Zr4AuGaN2 [P-6m2] / DFT (PBEsol) / bulk modulus 164 GPa
Ba2CaLa3Ge3Sn3 [C2] / SevenNet-0 (machine-learned potential) / bulk modulus 38 GPa
ZrInSn2 [P4/mmm] / DFT (PBEsol) / bulk modulus 80 GPa
IrCoGe2 [Fm-3m] / PET-OMat-S (machine-learned potential) / bulk modulus 159 GPa